r2SCAN shifted to the HSE06 gap run on LiAg₃Pd₃O₈ [C2/m] finished: n at 589 nm along the indicatrix axis 37° from the crystallographic c axis = 3.13, real part of the refractive index for E ∥ b at 589 nm = 3.22, refractive index at 589 nm for light polarized at 10° to a = 3.28
r2SCAN shifted to the HSE06 gap run on CuMgScSe₃ [Cmcm] finished: refractive index n_a at 589 nm = 3.29, real part of the refractive index for E ∥ b at 589 nm = 3.43, refractive index n_c at 589 nm = 3.38
r2SCAN shifted to the HSE06 gap run on CsPaGeO₅ [C2/c] finished: refractive index at 589 nm for light polarized at 14° to a = 1.82, real part of the refractive index for E ∥ b at 589 nm = 1.86, n at 589 nm along the indicatrix axis 13° from the crystallographic c axis = 1.88
r2SCAN shifted to the HSE06 gap + spin-orbit coupling run on Bi₄HgSeS₆ [C2/m] finished: n at 589 nm along the indicatrix axis 24° from the crystallographic c axis = 4.20, real part of the refractive index for E ∥ b at 589 nm = 4.61, refractive index at 589 nm for light polarized at 40° to a = 4.49
r2SCAN shifted to the HSE06 gap run on BaTi(AsO4)2 [C2/m] finished: real part of the refractive index for E ∥ b at 589 nm = 1.85, n at 589 nm along the indicatrix axis 27° from the crystallographic c axis = 1.86, refractive index at 589 nm for light polarized at 32° to a = 1.90
r2SCAN+rVV10 shifted to the HSE06 gap run on LaCuTe2 [P2/m] finished: refractive index at 589 nm for light polarized almost perpendicular to the bc plane = 3.88, n at 589 nm along the indicatrix axis 9° from the crystallographic c axis = 4.03, real part of the refractive index for E ∥ b at 589 nm = 4.16
r2SCAN shifted to the HSE06 gap + spin-orbit coupling run on MgSn₅Te₆ [C2/m] finished: refractive index n_a at 589 nm = 4.00, real part of the refractive index for E ∥ b at 589 nm = 4.28, index of refraction at 589 nm for light polarized perpendicular to the ab-plane = 4.20
r2SCAN+rVV10 shifted to the HSE06 gap run on C12H14I2N2 [P21/c] finished: refractive index at 589 nm for light polarized at 27° to a = 2.17, real part of the refractive index for E ∥ b at 589 nm = 2.47, n at 589 nm along the indicatrix axis 33° from the crystallographic c axis = 3.07
r2SCAN shifted to the HSE06 gap run on SrLaScO₄ [I4mm] finished: refractive index at 589 nm (E ⊥ c) = 2.02, refractive index n_c at 589 nm = 2.05
r2SCAN shifted to the HSE06 gap + spin-orbit coupling run on Bi₁₄O₁₆(SO₂)(SO₄)₄ [C2] finished: refractive index at 589 nm for light polarized at 51° to a = 2.17, real part of the refractive index for E ∥ b at 589 nm = 2.36, n at 589 nm along the indicatrix axis 22° from the crystallographic c axis = 2.38
r2SCAN+U shifted to the HSE06 gap run on Sr2UVO6 [P21/c] finished: refractive index at 589 nm for light polarized at 59° to a = 2.10, real part of the refractive index for E ∥ b at 589 nm = 2.11, n at 589 nm along the indicatrix axis 24° from the crystallographic c axis = 2.11
r2SCAN shifted to the HSE06 gap run on RbPb [I4₁/acd] finished: refractive index at 589 nm (E ⊥ c) = 3.88, refractive index n_c at 589 nm = 3.65